Formula	Space group	Functional	Remark	Mixing enthalpy with respect to Fm-3m KF and Fm-3m LiF [meV per atom]
Li₅KF₆	C2/m	DFT (PBEsol)	doubtful: the cell and its end members may not have kept one structure	107.9